TiF₃/Ti₅Si₃(0001) with mixed Si/Ti termination by rev-vdW-DF2 (remark: the program warned about an electronic state) → ΔE_ZPE,ads 0.03 eV, total net Bader charge summed over the adsorbate atoms -0.67 e, work function change upon adsorption at one adsorbate per 1.44 nm² 0.02 eV, highest harmonic vibrational frequency of the adsorbate 441 cm⁻¹
HfF₄/HfSi(210) (Si termination, lattice parameters b < c < a) by rev-vdW-DF2 → ΔE_ZPE,ads 0.03 eV, total net Bader charge summed over the adsorbate atoms -0.63 e, work function change upon adsorption at one adsorbate per 1.07 nm² 0.53 eV, highest harmonic vibrational frequency of the adsorbate 608 cm⁻¹